Computed values

1. P4/nmm BiOI(001) on Fm-3m AgBr(100): r2SCAN+rVV10 ideal work of separation (W_sep) 0.445 J m-2, shortest nearest-neighbour distance across the interface 3.06 Å, potential step due to the interface dipole -0.679 eV
2. cubic LiCl(100) on top of orthorhombic Y₃TaO₇(100), fit 2: r2SCAN+rVV10 ideal work of separation (W_sep) 0.856 J m-2, shortest nearest-neighbour distance across the interface 1.80 Å, potential step due to the interface dipole 1.02 eV
3. rhombohedral CaCN₂(011̄2) on top of cubic Si(100): r2SCAN+rVV10 ideal work of separation (W_sep) 0.825 J m-2, shortest nearest-neighbour distance across the interface 1.94 Å, potential step due to the interface dipole -2.42 eV
4. cubic Au(100) on top of tetragonal InGaP₂(001) [zincblende (100)], fit 4: r2SCAN+rVV10 (remark: this method failed a lab check: work of separation) ideal work of separation (W_sep) 1.42 J m-2